crystal	symmetry	case	functional	remark	result
CeNiGe3	Fmm2	-	r2SCAN	-	magnetization M 0.20 Bohr magnetons per atom
InAgTeSe	P1	-	PBEsol	-	formation energy per atom -0.24 eV per atom
Mo₃Co	Immm	-0.5% uniaxial strain along [001]	HISS	-	DOS within ~0.2 eV of EF 0.476 states/eV per atom; DOS spin polarization near EF -0.71 %; highest spin magnetic moment among all atomic sites 2.083 μB
AgCuCo2O4	P-6m2	-	AM05+SOC	doubtful: the gap is so narrow that the bands may be inverted	me* 0.57 m_e
CrC₂	P6/mmm	on the lattice of CrB2	HSE06	-	calculated electronic band gap 0.00 eV
WRb₃O₃F₃	R3	-	r2SCAN	-	me* 2.74 m_e
CuSrBaAs₂	Cmc2₁	+4.5% shear strain between [001] and [010]	PET-MAD-S 1.6 (machine-learned potential)	doubtful: it relaxed to a cell whose proportions differ from the given one's by over 8%; without LO-TO splitting	maximum zone-center phonon frequency (no LO-TO splitting) 220 cm⁻¹
Nb2GaC MAX phase	P63/mmc	+1.2% biaxial strain in the (11-20) plane	PET-MAD-S 1.6 (machine-learned potential)	-	volume 14.7 Å^3/atom